DFT results

Calculations on the pure Au (fcc) Σ9 (221)[1-10] symmetric tilt boundary (pulled perpendicular to the grain boundary at 0 K, cross-sectional lattice fixed, 76 sites, minimum width 5.8 Å, boundaries spaced 13 Å, plane waves to 450 eV, strain counted from the clean bicrystal) with DFT-r2SCAN yield an interatomic distance of the Au-Au pair the load elongates most, at 0% strain of 3.01 Å, a maximum void radius (center to nearest nucleus) at 0% strain of 2.2 Å, a maximum void radius (center to nearest nucleus) at 18% strain of 2.7 Å and a peak sideways sliding between neighbouring atoms at ε = 18% of 1.7 Å.